Calculated properties

At the PBEsol level, a Mo$_{2}$CrB$_{2}$(100) slab in P4/mbm, tetragonal (without spin polarization) shows a surface energy σ of 3.84 J/m^2. At the r2SCAN level, a V$_{2}$Os$_{2}$H$_{3}$(121) slab in Pbam, orthorhombic shows a surface energy σ of 2.10 J/m^2. At the r2SCAN level, a LuNi$_{4}$Sn$_{2}$(110) slab in I4/mcm, tetragonal (without spin polarization) shows a surface energy σ of 1.57 J/m^2. At the r2SCAN level, the (101) surface of Mn2CuGa in I4/mmm shows a surface energy σ of 1.65 J/m^2. According to r2SCAN, a Cu$_{2}$NbSbO$_{6}$(11-1) slab in C2/m, monoclinic has a surface energy σ of 0.78 J/m^2. At the r2SCAN+rVV10 level, the (0001) surface of CoSe2 in P-3m1 (no spin) shows a surface energy σ of 0.36 J/m^2. According to r2SCAN+rVV10, a Ca$_{2}$SnS$_{4}$(121) slab in I-4, tetragonal has a surface energy σ of 0.51 J/m^2. According to r2SCAN, a LiCd$_{2}$InTe$_{4}$(110) slab in Pmn2$_{1}$, orthorhombic has a surface energy σ of 0.23 J/m^2. According to r2SCAN, an AgHg$_{6}$InSi$_{4}$O$_{4}$F$_{24}$(112) slab in P1, triclinic (remark: may be polar) has a surface energy σ of 0.55 J/m^2. According to r2SCAN, the (0001) surface of SrTh2H6 in P-3m1 has a surface energy σ of 0.34 J/m^2. At the PBEsol level, a ZrNb$_{2}$Fe$_{4}$Si(10-11) slab in R3m, rhombohedral shows a surface energy σ of 2.75 J/m^2. According to r2SCAN, a beryllium silicon nitride(01-11) slab in P3m1, trigonal has a surface energy σ of 1.70 J/m^2.